At the rev-vdW-DF2 level, the cyclo[CH(SiCl₂)CHCHCHCH]* → cyclo[CH(SiCl)CHCHCHCH]* + Cl* step on tetragonal MoSi₂(110) (Mo/Si termination) (remark: this method missed its lab check) shows an activation barrier from the adsorbed reactant of 0.04 eV.
At the optB88-vdW//rev-vdW-DF2 level, the reaction Al(CH3)2F* → Al(CH3)F* + CH3* on Al/Ru-terminated RuAl(110) (remark: the same calculation in rev-vdW-DF2 missed its lab check) shows an activation barrier from the adsorbed reactant of 0.02 eV and an energy of the transition state relative to the gas-phase reactant of -1.76 eV.
According to optB88-vdW//rev-vdW-DF2, the decomposition of AlH(CH₃)₂* to Al(CH₃)₂* + H* over aluminum-terminated Al₃Ti(110) with preadsorbed chlorine (10.0 atoms/nm²) (1.4 nm² cell) (remark: the same calculation in rev-vdW-DF2 missed its lab check on clean surfaces' barriers; the surface itself rearranges; an adsorbed state may be short-lived; the layer has a lower arrangement that the search missed; the barrier may be far too high, as the path may not begin at the reactant's lowest pose; the saddle has no imaginary mode on a rigid slab; may include a further rebuilding of the surface) has an activation barrier from the adsorbed reactant of 0.41 eV.
At the optB88-vdW//rev-vdW-DF2 level, CF₂C(O)CC(CF₂)O* → CF₂C(O)CC(CF)O* + F*, Al/Cu-terminated η2-CuAl(001), axes b < c < a (remark: the same calculation in rev-vdW-DF2 missed its lab check; the saddle has no imaginary mode on a rigid slab) shows an activation barrier from the adsorbed reactant of 0.20 eV.
At the rev-vdW-DF2 level, the reaction Zr(CH3CH(CH2)CH3)Cp2Cl* → ZrCp2Cl* + CH3CH(CH2)CH3* on Al-terminated D023-ZrAl3(110) (remark: this method missed its lab check; the saddle is mainly another motion than the bond's breaking) shows an activation barrier from the adsorbed reactant of 0.46 eV.
According to rev-vdW-DF2, the reaction MoO2(acac)2* → MoO2(CH3C(O)CC(CH3)O)(acac)* + H* on Mo(110) precovered with 9.1 O per nm² (1.75 nm² cell, acac: acetylacetonate) (remark: this method missed its lab check on clean surfaces' barriers; the barrier may be too high, as the path starts above the reactants' lowest state) has an activation barrier from the adsorbed reactant of 1.23 eV, an energy of the transition state relative to the gas-phase reactant of -3.88 eV and an energy of the transition state less that on the clean surface, both relative to the gas of 1.53 eV.
According to r²SCAN+rVV10//rev-vdW-DF2, the reaction HI* → H* + I* on Rh(111) precovered with 7.0 Cl per nm² (1.01 nm² cell) (remark: the same calculation in rev-vdW-DF2 missed its lab check on clean surfaces' barriers; an adsorbed state may be short-lived; the slab's lower magnetic state isn't used) has an activation barrier from the adsorbed reactant of 0.23 eV.
According to rev-vdW-DF2, the splitting of surface-bound CH₃N(CH₃)CH₂C(CH₃)O into surface-bound CH₃N(CH₃)CH₂C(CH₂)O and one hydrogen adatom on the nickel/silicon-terminated (010) face of NiSi (b the shortest axis, c the longest) (remark: this method missed its lab check) has an activation barrier from the adsorbed reactant of 1.28 eV and an energy of the transition state relative to the gas-phase reactant of -1.64 eV.
At the r²SCAN+rVV10//rev-vdW-DF2 level, the surface dissociation step CH₃C(O)CC(CH₃)O* + * → CH₃CCC(CH₃)O* + O* on Co/Si-terminated CoSi₂(110) (remark: the same calculation in rev-vdW-DF2 missed its lab check; the surface itself rearranges) shows an activation barrier from the adsorbed reactant of 0.54 eV.
According to rev-vdW-DF2, the reaction Ru(cymene)(tmm)* → Ru(cyclo[C(CH(CH3)2)CHCHC(CH2)CHCH])(tmm)* + H* on Ru(0001) precovered with 1.9 tmm per nm² (1.59 nm² cell, cymene: p-cymene, tmm: trimethylenemethane) (remark: this method missed its lab check on clean surfaces' barriers; the barrier may be too high, as the path starts above the reactants' lowest state) has an activation barrier from the adsorbed reactant of 0.69 eV.
At the rev-vdW-DF2 level, the reaction HfHCpCl2* → HfHCl2* + (Cp)* on Hf/N-terminated HfN(100) (remark: this method missed its lab check; DFT didn't follow the whole path) shows an activation barrier from the adsorbed reactant of 1.44 eV.
According to rev-vdW-DF2, the decomposition of MoO₂Cl₂* to MoOCl₂* + O* over silicon-terminated Mo₃Si(110) with preadsorbed molybdenum (17.7 atoms/nm²) (1.35 nm² cell) (remark: this method missed its lab check on clean surfaces' barriers; an adsorbed state may be short-lived; it may split as it lands; the barrier may be far too high, as the path may not begin at the reactant's lowest pose) has an activation barrier from the adsorbed reactant of 0.47 eV.
At the rev-vdW-DF2 level, the elementary step Mo(NH)(PF₃)₄* → Mo(PF₃)₄* + NH* on the Mo/N termination of β-Mo₂N(001) (remark: this method missed its lab check; a bond is so stretched that an adsorbate may be little more than its pieces; further bonds break past the saddle) shows an activation barrier from the adsorbed reactant of 0.46 eV.
According to optB88-vdW//rev-vdW-DF2, the reaction Ir(C2H4)2(Cp)* → Ir(C2H4)(Cp)* + C2H4* on Ir(111) precovered with 3.7 NH per nm² (1.61 nm² cell) (remark: the same calculation in rev-vdW-DF2 missed its lab check on clean surfaces' barriers; the layer has a lower arrangement that the search missed; the search may have missed a lower arrangement of the layer; a lower path, on which other bonds change too, may exist; DFT didn't follow the whole path) has an activation barrier from the adsorbed reactant of 1.84 eV and an energy of the transition state relative to the gas-phase reactant of 0.74 eV.
According to optB88-vdW//rev-vdW-DF2, *BH₂N(C(CH₃)(NCH₃))(CH₃) → *Me-amd + *BH₂ over Cu(111) (Me-amd: N,N'-dimethylacetamidinate) (remark: the same calculation in rev-vdW-DF2 missed its lab check; a lower, chelated state may have been missed) has an activation barrier from the adsorbed reactant of 1.11 eV.
At the r²SCAN+rVV10//rev-vdW-DF2 level, the reaction SiH3CH3* → CH3* + SiH3* on Si-terminated TaSi2(10-12) precovered with 7.9 CH3 per nm² (1.53 nm² cell) (remark: the same calculation in rev-vdW-DF2 missed its lab check on clean surfaces' barriers; the surface itself rearranges; the layer rearranges into a lower form than its reference; an adsorbed state may be short-lived; the layer has a lower arrangement that the search missed; the barrier may be too high, as the path starts above the reactants' lowest state; counts from the reactant's rearranged layer; the top may be too high, as its layer is in a higher form than the reactant's; further bonds break past the saddle) shows an activation barrier from the adsorbed reactant of 2.37 eV.
At the RPBE//rev-vdW-DF2 level, Al(CH₃)₂Cl* ⟶ Al(CH₃)Cl* + CH₃* on Al/Ni-terminated NiAl(110) with an iPr-amd areal density of 1.2 per nm² (1.64 nm² cell, iPr-amd: N,N'-diisopropylacetamidinate) (remark: the barrier may be too high, as the path starts above the reactants' lowest state; the saddle has no imaginary mode on a rigid slab; the reactant is unbound in this method, so this means little) shows an activation barrier from the adsorbed reactant of 0.48 eV.
At the optB88-vdW//rev-vdW-DF2 level, the splitting of Al(CH₂CHCH₂)I₂* into AlI₂* and CH₂CHCH₂* on the Ni₂Al₃(10-11) surface with aluminum as the outermost layer (remark: the same calculation in rev-vdW-DF2 missed its lab check; the barrier may be too low, as DFT didn't follow the whole path) shows an activation barrier from the adsorbed reactant of 0.75 eV and an energy of the transition state relative to the gas-phase reactant of -2.61 eV.
According to RPBE//rev-vdW-DF2, the reaction Rh(CH2CHCH2)(CO)2* → Rh(CO)2* + CH2CHCH2* on Si-terminated MnP-type RhSi(011) (axes b < a < c) precovered with 7.6 CH3 per nm² (1.58 nm² cell) (remark: the layer rearranges into a higher form than its reference, and a lower one may exist; the saddle has no imaginary mode on a rigid slab; the search may have missed a lower arrangement of the layer; the reactant is unbound in this method, so this means little) has an activation barrier from the adsorbed reactant of 0.03 eV.
According to rev-vdW-DF2, the reaction TiCpCl3* → TiCl3* + (Cp)* on Si-terminated C54-TiSi2(111) precovered with 7.3 CH3 per nm² (1.36 nm² cell) (remark: this method missed its lab check on clean surfaces' barriers; the surface itself rearranges; the layer rearranges into a lower form than its reference; counts from the reactant's rearranged layer; the top may be too high, as its layer is in a higher form than the reactant's; may include a further rebuilding of the surface; only an estimate, as no saddle converged) has an activation barrier from the adsorbed reactant of 3.09 eV.
At the r²SCAN+rVV10//rev-vdW-DF2 level, the reaction Ta((CH3)3CN)(HN(CH3)2)(N(CH3)2)2(NH2)* → Ta((CH3)3CN)(N(CH3)2)2(NH2)* + HN(CH3)2* on N-terminated ε-TaN(10-11) (remark: the same calculation in rev-vdW-DF2 missed its lab check; the barrier may be too low, as DFT didn't follow the whole path) shows an activation barrier from the adsorbed reactant of 0.02 eV.
At the r²SCAN+rVV10//rev-vdW-DF2 level, the reaction Cu(dmap)2* → Cu(dmap)* + dmap* on Al/Cu-terminated θ-CuAl2(101) (dmap: 1-dimethylamino-2-propoxide) (remark: the same calculation in rev-vdW-DF2 missed its lab check; a bond is so stretched that an adsorbate may be little more than its pieces; it probably has a faster way to split) shows an activation barrier from the adsorbed reactant of 0.17 eV.
According to optB88-vdW//rev-vdW-DF2, the reaction SiCl4* → SiCl3* + Cl* on Si-terminated PtSi(011) (axes b < a < c) precovered with 3.8 CH3 per nm² (1.58 nm² cell) (remark: the same calculation in rev-vdW-DF2 missed its lab check on clean surfaces' barriers; the saddle is mainly another motion than the bond's breaking) has an activation barrier from the adsorbed reactant of 0.43 eV and an energy of the transition state relative to the gas-phase reactant of -0.16 eV.
At the optB88-vdW//rev-vdW-DF2 level, bond scission in adsorbed H₂O₂ to give 2 OH* on Co(0001) (remark: the same calculation in rev-vdW-DF2 missed its lab check; only an estimate, as no saddle converged) shows an activation barrier from the adsorbed reactant of 0.07 eV and an energy of the transition state relative to the gas-phase reactant of -0.53 eV.
According to RPBE//rev-vdW-DF2, the elementary step Ta(CH₃)₃Cl₂* ⟶ Ta(CH₃)₂Cl₂* + CH₃* on Al₃Ta(110) (Al termination) precovered with 5.0 C₂H₅/nm² (1.4 nm² cell) (remark: the barrier may be too high, as the path starts above the reactants' lowest state; a lower path may have been missed; DFT didn't follow the whole path; the reactant is unbound in this method, so this means little) has an activation barrier from the adsorbed reactant of 2.27 eV.